Task: estimate the RPBE result for Pd located at the Σ5 (001) twist grain boundary of bcc Mo (solute coverage of one atom per 0.99 nm²) (remark: only its sign in r2SCAN was checked against measurements).
Answer: Rice-Wang change in work of separation per solute atom, solute left in its as-cleaved position (negative if embrittling) -0.96 eV

Q: What does DFT (r2SCAN) give for Mn at the Mo(110)/TiN(111) coincidence interface with N-terminated TiN (0.98 nm² of interface per solute atom, surface cell ratio 14:13, relative rotation 0.8°, residual TiN strain 0.2% / -2.7%) (remark: this method missed its lab check; an idealized interface, with no sites tried inside the TiN; the fracture surfaces are metastable)?
A: The Rice-Wang change in work of separation per solute atom, solute on the Mo fracture surface (negative if embrittling) is -0.64 eV and the segregation-induced change in ideal work of fracture per unit area, solute ending up on the Mo fracture surface is -0.10 J/m2.

Q: What does DFT (PBEsol) give for the Ag atom at the [1-100]-axis symmetric tilt grain boundary on the (11-23) plane of hcp Ru (solute coverage of one atom per 0.83 nm²) (remark: only its sign in r2SCAN was checked against measurements)?
A: The Δ(2γ_int) per solute atom in the Rice-Wang model, solute at its most stable site on either fracture surface (negative = embrittling) is -1.37 eV.

Task: estimate the DFT (PBEsol) result for Zr at the coincidence interface of Ru(0001) with Ta-terminated WC-type TaN(0001) (one solute atom per 1.01 nm², matched at 16:13 surface cells, rotated by 13.9°, TaN strained by 2.2% and 2.2%) (remark: the same calculation in r2SCAN missed its lab check; an idealized interface, with no sites tried inside the TaN; the conductor would break within itself first).
Answer: effect of solute on work of separation, per solute atom, Rice-Wang (positive = cohesion-enhancing, negative = embrittling), TaN-side fracture surface carrying the solute 0.58 eV

Q: What does DFT (PBEsol) give for Mg at the Rh(111)/β-Si<sub>3</sub>N<sub>4</sub>(0001) coincidence interface (1.56 nm² of interface per solute atom, surface cell ratio 25:3, relative rotation 30°, residual Si<sub>3</sub>N<sub>4</sub> strain 2% / 2%) (remark: the same calculation in r2SCAN missed its lab check; an idealized interface, with no sites tried inside the Si3N4; the fracture surfaces are metastable)?
A: The Rice-Wang change in work of separation per solute atom, solute on the Rh fracture surface (negative if embrittling) is 0.10 eV.

Q: What does DFT (PBEsol) give for Ru_Al at the coincidence-site-lattice interface between Al-terminated θ-CuAl<sub>2</sub>(001) and Ta-terminated WC-type TaN(0001) (1.08 nm² of interface per solute atom, surface cell ratio 3:15, relative rotation 15°, residual TaN strain 0.1% / -3.7%) (remark: the same calculation in r2SCAN missed its lab check; an idealized interface, with no sites tried inside the TaN; the conductor would break within itself first; the fracture surfaces are metastable)?
A: The effect of solute on work of separation, per solute atom, Rice-Wang (positive = cohesion-enhancing, negative = embrittling), CuAl<sub>2</sub>-side fracture surface carrying the solute is -0.98 eV.

Q: What does DFT (PBEsol) give for Ni at the fcc Cu Σ13 (510)[001] symmetric tilt boundary (solute coverage of one atom per 0.98 nm²) (remark: only its sign in r2SCAN was checked against measurements)?
A: The Δ(2γ_int) per solute atom in the Rice-Wang model, solute at its most stable site on either fracture surface (negative = embrittling) is -0.01 eV.

Task: estimate the DFT (PBEsol) result for Al on the Ta site at the (11-21) twin boundary in WC-type TaN (solute coverage of one atom per 0.66 nm²) (remark: not checked against measurements).
Answer: Rice-Wang change in work of separation per solute atom, solute left in its as-cleaved position (negative if embrittling) -1.90 eV

Task: estimate the DFT (PBEsol) result for Y at the coincidence interface of Cu(111) with bcc Ta(110) (one solute atom per 0.78 nm², matched at 14:10 surface cells, rotated by 10.2°, Ta strained by 3.1% and -2.7%) (remark: the same calculation in r2SCAN missed its lab check; an idealized interface, with no sites tried inside the Ta; the conductor would break within itself first).
Answer: Rice-Wang change in work of separation per solute atom, solute on the Cu fracture surface (negative if embrittling) -1.11 eV

Task: estimate the RPBE result for interstitial F at the coincidence interface of Al-terminated θ-CuAl2(001) with Ti(0001) (one solute atom per 1.08 nm², matched at 3:15 surface cells, rotated by 15°, Ti strained by 0.1% and -3.6%) (remark: the same calculation in r2SCAN missed its lab check; an idealized interface, with no sites tried inside the Ti; the partner has distorted; may depend strongly on the coverage; the interface was relaxed in a higher electronic state; the conductor would break within itself first; the fracture surfaces are metastable).
Answer: Rice-Wang change in work of separation per solute atom, solute on the Ti fracture surface (negative if embrittling) -1.92 eV

Task: estimate the DFT (r2SCAN) result for Cr at the coincidence heterointerface of Cu(111) on Si-terminated 3C-SiC(111) (0.72 nm² of interface per solute atom, surface cell ratio 13:9, relative rotation 13.9°, residual SiC strain -1.4% / -1.4%) (remark: this method missed its lab check; an idealized interface, with no sites tried inside the SiC; the conductor would break within itself first; includes a transfer of charge that parted faces wouldn't have).
Answer: effect of solute on work of separation, per solute atom, Rice-Wang (positive = cohesion-enhancing, negative = embrittling), SiC-side fracture surface carrying the solute -0.09 eV and solute effect on work of separation, ΔW<sub>sep</sub> per unit area, solute on the SiC cleavage surface -0.02 J/m2